Calculations on Zr3Ga [Pm-3n] with MS2 (remark: doubtful: it includes the strain energy of another functional's geometry) yield a ΔHf of -0.33 eV/atom. With HSE06 hybrid DFT, we obtain for monoclinic WVSb4 [Cm, #8] a ΔHf of 0.02 eV/atom.